DFT results

When Mg3InN [Pm-3m, #221] is calculated with PET-OMAD-S (machine-learned potential), the bulk elastic modulus is 68 GPa. When ordered Hf0.75Ti0.25P [P3m1, #156] (under 7.5 GPa) is calculated with PBEsol (remark: without LO-TO splitting), the maximum zone-center phonon frequency (no LO-TO splitting) is 432 cm^-1. We ran r2SCAN on h-zirconium ruthenium phosphide [P-62m, #189] and found that its volume is 15 A^3/atom. We ran HSE06 on Pb3Si2 [R-3m, #166] and found that its volume is 32 A^3/atom. When CaZrGeO5 [C2/c, #15] (ε_biax = -1.6% in the (001) plane) is calculated with HSE06, the calculated bandgap is 5.8 eV. When LaScS2 [R3m, #160] is calculated with vdW-DF3-opt1, the N(E) within ~0.2 eV of E_F is 0.377 states/eV per atom. We ran r2SCAN on ordered K0.5Li0.5F [R-3m, #166] and found that its E_f is -2.8 eV per atom. When In2AlNAs2 [I-4m2, #119] (ε_biax = +1% in the (001) plane) is calculated with HSE06, the calculated bandgap is 0.2 eV. When CaRuO4 [I41/a, #88] (ε_biax = -0.5% in the (001) plane) is calculated with r2SCAN+rVV10, the calculated bandgap is 0.7 eV. We ran HSE06 on Cu2Sc2STe3 [C2] (+1.5% biaxial strain in the (100) plane, other dimensions held) and found that its calculated bandgap is 0.6 eV. We ran PBEsol on CdSiPBi [I212121, #24] (uniaxial strain ε = +1.2% along [010]) and found that its volume is 26 A^3/atom. When Ca2PtSe [P4/mmm, #123] is calculated with r2SCAN (remark: doubtful: two programs disagree under PBEsol), the effective mass of electrons is 0.18 m_0.